Computed values

1. N-for-Si substitution near the SiO2/Si(001) interface, 1.5 Å into the Si from interface 2, at a site bonded to 2 O + 2 Si, Fermi level at the VBM of Si, against N2 molecules and Si: HSE (remark: one site in one model; not checked against measurements) ΔHf (q = -2) 6.76 eV
2. CHCCCHC adsorbed on Ir(100): optB88-vdW//rev-vdW-DF2 (remark: the same calculation in rev-vdW-DF2 missed its lab check) formation energy ΔEf with respect to gaseous CH4 and H2 5.63 eV
3. COOH* on Ru(10-15) with C5H5 preadsorbed at 1.8 nm⁻², supercell area of 1.69 nm²: r2SCAN+rVV10//rev-vdW-DF2 (remark: the same calculation in rev-vdW-DF2 missed its lab check on clean surfaces) E_form (ref. H2O(g), CH4(g), H2(g)) 0.71 eV
4. hydrogen adatom on Si-terminated Mo3Si(110) bearing 11.8 preadsorbed Si atoms per square nanometre, supercell area of 1.35 nm²: rev-vdW-DF2 (remark: this method missed its lab check on clean surfaces; the surface itself rearranges) E_form (ref. H2(g)) -0.33 eV, change in adsorption energy relative to the clean surface (positive = weaker binding) -0.24 eV
5. Ga substituting for Al near the a-Al2O3/a-InGaZn4O7 interface, 1.0 Å into the amorphous Al2O3 from interface 2, at a site bonded to 5 O, Fermi level at the VBM of amorphous InGaZn4O7, against α-Ga and fcc Al: r²SCAN (remark: one site in one model; not checked against measurements) ΔHf (q = 0) 2.97 eV
6. Ni(Me-amd) adsorbed on Si-terminated NiSi2(111) precovered with 5.2 CH3 per nm², 1.15 nm² cell, Me-amd: N,N'-dimethylacetamidinate: RPBE//rev-vdW-DF2 (remark: the same calculation in rev-vdW-DF2 missed its lab check on clean surfaces) formation energy relative to Ni(s), CH4(g), NH3(g) and H2(g) 5.03 eV, change in adsorption energy relative to the clean surface (positive = weaker binding) 1.02 eV
7. an interstitial O2 molecule in amorphous In-Zn oxide (In:Zn = 1:3), at a site beside a void where it rests at charge 0 as a triplet O2 molecule, with O bonded to Zn at 2.45 Å, In at 2.46 Å, and O bonded to Zn at 2.34 Å, Fermi level at the conduction band minimum, against O2 gas: HSE06 (relaxed in HSE06) (remark: a learned potential made the glass; not checked against measurements, and a related check on crystals missed; without dispersion; one site in one model) charged-state formation energy (q = -1) 0.56 eV, charged-state formation energy (q = -2) 0.26 eV
8. O-precovered Rh(211) (16.9 O per nm²) with adsorbed CCHCHC, supercell area of 1.07 nm²: RPBE//rev-vdW-DF2 (remark: the same calculation in rev-vdW-DF2 missed its lab check on clean surfaces; the surface itself rearranges; the layer rearranges into a higher form than its reference, and a lower one may exist; an adsorbed state may be short-lived; the layer has a lower arrangement that the search missed; may include a further rebuilding of the surface; the layer is metastable) formation energy ΔEf with respect to gaseous CH4 and H2 7.87 eV, change in adsorption energy relative to the clean surface (positive = weaker binding) 2.59 eV
9. Si2 Ti1 [Cmcm, No. 63], neutral vacant Si site, element-rich limits at μi = μi(pure element) or where a vacancy formation energy reaches zero, other compounds neglected: PBEsol on r2SCAN geometries (remark: not checked against measurements) defect formation energy (Ti-rich) 0.14 eV, defect formation energy (Si-rich) 1.14 eV
10. OsAl [Pm-3m], neutral Al vacancy: PBEsol on r2SCAN geometries (remark: not checked against measurements; the vacancy reconstructs) defect formation energy with the Al chemical potential set to bulk Al 3.01 eV
11. Al substituting for Zr near the a-ZrO2/a-Al2O3 interface, 4.7 Å into the amorphous ZrO2 from interface 1, at a site bonded to 6 O, Fermi level at the VBM of amorphous ZrO2, against fcc Al and hcp Zr: HISS (remark: one site in one model; not converged with the cell's size; a hybrid's energy for a metal is a doubtful reference; not checked against measurements) ΔHf (q = +1) 2.87 eV
12. carbon at an interstitial site near the interface of nitrided SiO2 with the polar basal faces of 4H-SiC, 1.8 Å into the amorphous SiO2 from interface 1, the Si face, (0001), of 4H-SiC against nitrided SiO2, bonded to 1 C + 1 H at charge +2, bonded to 1 C + 2 Si at charge -2, Fermi level at the VBM of 4H-SiC, against graphite: HSE (remark: one site in one model; not checked against measurements) ΔHf (q = -1) 3.53 eV
13. an O vacancy near the interface of SiO2 on relaxed Si0.25Ge0.75(001), 0.5 Å into the amorphous SiO2 from interface 2, at a site bonded to 2 Si, Fermi level at the VBM of Si0.25Ge0.75, against O2 molecules: r²SCAN (remark: one site in one model; not checked against measurements) ΔHf (q = 0) 5.06 eV
14. SiH3SiHSiH3 adsorbed on Si-terminated IrSi(011) (axes b < a < c) precovered with 4.4 PF3 per nm², supercell area of 1.57 nm²: optB88-vdW//rev-vdW-DF2 (remark: the same calculation in rev-vdW-DF2 missed its lab check on clean surfaces; an adsorbate has partly split) formation energy ΔEf with respect to gaseous SiH4 and H2 -0.62 eV
15. interstitial N2 in amorphous In-Ga-O (In:Ga = 1:5), void-adjacent site where it sits as molecular N2 in charge state 0, neither N bonded to a metal, EF at the CBM, relative to N2 gas: HISS (remark: a learned potential made the glass; not checked against measurements; without dispersion; one site in one model; includes a lasting rearrangement of the glass) charged-state formation energy (q = 0) 0.69 eV
16. O_i point defect near the interface of a-HfO2 on a-In2O3, 2.9 Å into the amorphous In2O3 from interface 2, bonded to 1 Hf + 2 In at charge +1, bonded to 4 In at charge -2, Fermi level at the VBM of amorphous In2O3, against O2 molecules: HISS (remark: one site in one model; not converged with the cell's size; not checked against measurements) ΔHf (q = -2) 5.48 eV
17. an In vacancy near the interface of Al2O3 on In0.5Ga0.5As(110), 7.0 Å into the In0.5Ga0.5As from interface 2, the lower (110) face of In0.5Ga0.5As against Al2O3, at a site bonded to 4 As, Fermi level at the VBM of In0.5Ga0.5As, against tetragonal In: r²SCAN (remark: one site in one model; not checked against measurements) ΔHf (q = 0) 3.63 eV, ΔHf (q = -1) 3.67 eV, ΔHf (q = -2) 3.79 eV, ΔHf (q = -3) 4.19 eV
18. CHC(ads) on (Al,Ir)-terminated IrAl(110) with preadsorbed Al (15.6 nm⁻²), supercell area of 1.02 nm²: rev-vdW-DF2 (remark: this method missed its lab check on clean surfaces) formation energy ΔEf with respect to gaseous CH4 and H2 3.43 eV, change in adsorption energy relative to the clean surface (positive = weaker binding) 0.54 eV
19. a Si vacancy near the interface of SiO2 on Si0.75Ge0.25(110) strained to Si, 8.5 Å into the Si0.75Ge0.25 from interface 2, at a site bonded to 1 Ge + 3 Si, Fermi level at the VBM of Si0.75Ge0.25, against Si: HISS (remark: one site in one model; a nearby site is lower; a lower state of another sort isn't counted; not checked against measurements) ΔHf (q = +1) 4.18 eV, ΔHf (q = 0) 4.21 eV, ΔHf (q = -2) 6.11 eV
20. SiH3SiH2SiH2 adsorbed on Si-terminated MnP-type RhSi(011) (axes b < a < c) precovered with 4.4 PF3 per nm², supercell area of 1.58 nm²: rev-vdW-DF2 (remark: this method missed its lab check on clean surfaces) formation energy ΔEf with respect to gaseous SiH4 and H2 -0.40 eV, change in adsorption energy relative to the clean surface (positive = weaker binding) 1.44 eV
21. O vacancy near the interfaces of ZrO2 over SiO2 on Si(001), 1.8 Å into the amorphous ZrO2 from interface 3, the second interface of SiO2 with ZrO2, at a site bonded to 3 Zr, Fermi level at the VBM of Si, against O2 molecules: r²SCAN (remark: one site in one model; a lower structure may be missing; not checked against measurements) ΔHf (q = +2) 4.98 eV
22. interstitial O near the Al2O3/GaN(0001) interface, 0.0 Å into the GaN from interface 2, the N face, (000-1), of GaN against Al2O3, bonded to 3 Ga at charge +2, bonded to 3 Al at charge -2, Fermi level at the VBM of GaN, against O2 molecules: HISS (remark: one site in one model; not converged with the cell's size; not checked against measurements) ΔHf (q = -1) 3.29 eV
23. H_i near the SiO2/Si0.5Ge0.5(001) interface, Si0.5Ge0.5 strained to Si, 1.1 Å into the amorphous SiO2 from interface 2, bonded to 2 Si at charge +1, bonded to 1 Si at charge -1, Fermi level at the VBM of Si0.5Ge0.5, against H2 molecules: HSE (remark: one site in one model; its depth differs with its charge; not checked against measurements) ΔHf (q = +1) 1.00 eV
24. near-interface As vacancy in HfO2/GaAs(110), 5.0 Å into the GaAs from interface 1, the upper (110) face of GaAs against HfO2, at a site bonded to 4 Ga, Fermi level at the VBM of GaAs, against grey As: HSE (remark: one site in one model; the defect moves or rebonds away from this site; not checked against measurements) ΔHf (q = -2) 5.55 eV, ΔHf (q = -3) 6.24 eV
25. Cu on Ga's site near the interface of amorphous Al2O3 on amorphous InGa3Zn2O8, 0.4 Å into the amorphous InGa3Zn2O8 from interface 1, at a site bonded to 4 O, Fermi level at the VBM of amorphous InGa3Zn2O8, against fcc Cu and α-Ga: HISS (remark: one site in one model; includes a wider rearrangement of the stack; a hybrid's energy for a metal is a doubtful reference; not checked against measurements) ΔHf (q = +1) 3.31 eV
26. Al(CH3)2(ads) on (Al,Co)-terminated CoAl(110) with preadsorbed Al (14.3 nm⁻²), supercell area of 0.91 nm²: optB88-vdW//rev-vdW-DF2 (remark: the same calculation in rev-vdW-DF2 missed its lab check on clean surfaces; an adsorbed state may be short-lived) formation energy relative to Al(s), CH4(g) and H2(g) 0.45 eV, change in adsorption energy relative to the clean surface (positive = weaker binding) 0.66 eV
27. O_i point defect near the interface of a-Al2O3 on a-SiO2, depth 4.7 Å in a-Al2O3 from interface 1, q = +1: 2 Al and 1 O neighbours, q = -2: 3 Al neighbours, EF = E_VBM(a-Al2O3), referenced to gas-phase O2: HISS (remark: one site in one model; includes a wider rearrangement of the stack; not converged with the cell's size; not checked against measurements) ΔHf (q = -1) 3.50 eV
28. Si/Ti-terminated Ti5Si3(0001) with adsorbed SiCl2I: optB88-vdW//rev-vdW-DF2 (remark: the same calculation in rev-vdW-DF2 missed its lab check; the program warned about an electronic state) E_f (vs. HCl(g), SiH4(g), HI(g), H2(g)) -5.27 eV
29. interstitial H near the interface of amorphous Al2O3 on SnO(001), 4.9 Å into the amorphous Al2O3 from interface 2, bonded to 1 O at charge +1, bonded to 2 Al at charge -1, Fermi level at the VBM of SnO, against H2 molecules: r2SCAN+rVV10 (remark: one site in one model; not checked against measurements) ΔHf (q = +1) 0.84 eV, ΔHf (q = 0) 2.14 eV
30. F_O defect in a-In-Zn-O (In/Zn = 1/2), substituting for O that had Zn neighbors at 1.92, 1.99 and 2.08 Å and one In at 2.10 Å, Fermi energy at the conduction band edge, with respect to ½F2 and ½O2: HISS (remark: a learned potential made the glass; not checked against measurements; one site in one model) charged-state formation energy (q = +1) -1.03 eV
31. extra O atom at an interstitial site near the SiO2/Si3N4 interface, 5.8 Å into the amorphous SiO2 from interface 1, bonded to 1 O + 1 Si at charge 0, bonded to 2 Si at charge -2, Fermi level at the VBM of amorphous Si3N4, against O2 molecules: HISS (remark: one site in one model; the defect moves or rebonds away from this site; its depth differs with its charge; not checked against measurements) ΔHf (q = -2) 3.40 eV
32. H interstitial in amorphous In-Mg-Zn-O (In:Mg:Zn = 3:1:2), site mean, EF set to the CBM, μ = ½E(H2): r²SCAN (remark: a learned potential made the glass; not checked against measurements; some of its traps are shallow in r2SCAN, and may ionise in a larger cell) charged-state formation energy (q = -1) 0.76 eV